Simulation summary

## ZnAu2SiTe4 (I-42m)
r2SCAN+rVV10 results
average volume per atom: 29 Å³ per atom